formula & space group & system & theory & remark & result \\
\hline
TiZrSrBaO6 & Pmmm & - & GGA-PBE & - & ρ_calc 5.566 g/cm³; average nearest-neighbor distance ⟨dNN⟩ 2.183 Å; cell length a 4.116 Å; b 5.771 Å; lattice parameter c 5.777 Å; mean Ba–neighbor distance (12 nearest neighbors) 2.908 Å \\
Bi4S3Te3 & P-1 & neutral Bi-on-Te antisite defect (6-fold site), periodic cell with 30 atoms & HSE & doubtful & total spin magnetic moment of the cell 0.001 μ_B; largest atomic spin magnetic moment 0.000 μ_B \\
Ru2VTa(110) surface & P4/mmm & 6.2-Å-thick slab & GGA-PBEsol & - & workfunction 4.77 eV \\
molybdenum diboride (MoB2) & P63/mmc & neutral B vacancy (site 2 of 3), periodic cell with 48 atoms & r²SCAN & - & density of states within about 0.4 eV of the Fermi energy 0.286 states/eV per atom \\
SnLi(110) surface & P2/m & 5.4-Å-thick slab & LDA & doubtful & density of states within about 0.2 eV of the Fermi energy 0.391 states/eV per atom \\
VSiC2 & P3m1 & neutral Si vacancy (site 1 of 2), periodic cell with 32 atoms & r²SCAN & - & average nearest-neighbor outward relaxation at the defect site 0.239 Å; largest displacement of a host atom 0.240 Å \\
VMoS4 & P-6m2 & - & vdW-DF & - & density of states within about 0.4 eV of the Fermi energy 0.254 states/eV per atom; spin polarisation of the electronic states near the Fermi level -24.63 %; largest atomic spin magnetic moment 0.880 μ_B \\
CuNiCoMo(100) surface & I-4m2 & 3.6-Å-thick slab & GGA-PBE & - & average nearest-neighbor distance ⟨dNN⟩ 2.369 Å; film thickness measured between the outermost atomic centers 3.084 Å; shortest interatomic distance 2.313 Å \\
GeSi7 & Pm & neutral Si vacancy (site 4 of 7), periodic cell with 32 atoms & GFN1-xTB (tight binding) & - & theoretical energy of the lowest unoccupied state relative to the highest occupied state 0.000 eV \\
AlB2-type zirconium diboride & P6/mmm & neutral N interstitial, in the boron-rich limit, using a cell of 24 atoms & PET-MAD-S 1.6 (machine-learned potential) & - & formation energy 3.13 eV \\
Ga4B2Sb3P3 & P1 & - & r²SCAN & doubtful: the k-points may have missed a band edge, or a crossing of bands & theoretical bandgap energy 0.21 eV \\
Ga2In2SSe3 & P3m1 & substitutional P on the S site, 1 out of 4 & PBE0+D4 & doubtful & total spin magnetic moment of the cell 0.500 μ_B; largest atomic spin magnetic moment 0.131 μ_B \\
cadmium sulfide (CdS) & - & slab model of the (110) surface, roughly 15 Å in thickness, outermost S sites occupied by Te & HSE06@PBE & - & theoretical minimum direct band gap 1.328 eV \\
Sn4Ge2Se3Te3 & Pm & substitutional Bi on the Te site (site 1 of 3), 1 out of 6 & GGA-PBEsol & - & ΔE_sub 0.84 eV \\
Ga4Te3Se & P3m1 & substitutional Sb on the Te site (site 2 of 3), 1 out of 12 & PBE+D3(BJ) & doubtful: the moment doesn't fit the electron count, so bands are partly filled on this k-mesh & total spin magnetic moment of the cell 0.540 μ_B; largest atomic spin magnetic moment 0.032 μ_B \\
GeZrO4(010) surface & Cmmm & 13.4-Å-thick slab & r²SCAN & - & surface energy per unit area 1.20 J m⁻² \\
body-centered cubic niobium & - & substitutional Ta impurity, 1 out of 32 & GGA-PBEsol & doubtful & density of states within about 0.4 eV of the Fermi energy 1.303 states/eV per atom \\
ZnMgSe2(110) surface & P4/mmm & 10.9-Å-thick slab & GGA-PBEsol & doubtful: it includes the strain energy of another functional's geometry & surface energy per unit area 0.36 J m⁻² \\
Ta6CN2 & P312 & neutral N vacancy (site 1 of 2), relative to the pure elements, supercell of 27 atoms & GGA-PBE & - & formation energy 3.54 eV \\
Mo2SSe2Te & P21/m & 2D slab, 2 layers thick & HSE06@PBE & - & EA 3.62 eV \\
Zn3CdSeSTe2 & Cm & - & Stillinger-Weber (force field) & - & cell volume per atom 26.0 Å³/atom \\
rock-salt tantalum carbide & - & - & GGA-PBEsol & doubtful & density of states within about 0.4 eV of the Fermi energy 0.304 states/eV per atom \\
ZnMgO2 & P3m1 & - & LDA & doubtful: it includes the strain energy of another functional's geometry & enthalpy of formation -2.34 eV per atom \\
GeSiCSn(11-20) surface & R3m & 5.7-Å-thick slab & GGA-PBE & - & workfunction 4.77 eV \\